First-principles data

[LAK on r²SCAN geometries] amorphous InGaZnO4 of low density (5.24 g/cm³), O atom (bonded to 1 In, 1 Ga and 1 Zn; 3.94 Å from the defect) at an O vacancy (charge +2; the missing O was bonded to 1 In and 2 Zn; nearest metals Zn at 2.2 Å, In at 2.4 Å, Zn at 3.0 Å, Ga at 3.1 Å and Ga at 3.2 Å) (remark: such values missed their lab check; a learned potential made the glass): quadrupole coupling C_Q of ¹⁷O = 3.89 MHz